First-principles data

When MgAgAlSe3 (Cm) (-1% uniaxial strain along [010]) is calculated with hybrid DFT (HSE06), the longest Mg–neighbour distance in the first coordination sphere is 2.620 Å and the strain averaged over the two transverse directions is 0.301 %. We ran hybrid DFT (HSE06) on Mg2AsP7 (P1, #1) (-1% uniaxial strain along [001]) and found that its longest Mg–neighbour distance in the first coordination sphere is 2.929 Å and its strain averaged over the two transverse directions is 0.259 %. We ran DFT-PBEsol on inverse spinel magnesium orthotitanate (Imma, #74) and found that its longest Mg–neighbour distance in the first coordination sphere is 2.106 Å. When Mg2Hf2SbAs (Cmcm, #63) (+1% biaxial strain in the (001) plane) is calculated with DFT (r2SCAN), the longest Mg–neighbour distance in the first coordination sphere is 3.276 Å and the out-of-plane strain normal to (001) is -0.379 %. When Ba6Sr5CaMg4 (C2/m) (+2% biaxial strain in the (010) plane) is calculated with DFT (r2SCAN), the longest Mg–neighbour distance in the first coordination sphere is 4.334 Å and the out-of-plane strain normal to (010) is -2.176 %. When wurtz-stannite MgCu2SiS4 (+1.5% biaxial strain in the (100) plane) is calculated with hybrid DFT (HSE06), the longest Mg–neighbour distance in the first coordination sphere is 2.484 Å and the out-of-plane strain normal to (100) is -1.348 %. When Mg3Pt3Zn2 (Immm) (+1.5% biaxial strain in the (001) plane) is calculated with DFT (r2SCAN), the longest Mg–neighbour distance in the first coordination sphere is 2.905 Å and the out-of-plane strain normal to (001) is -1.726 %.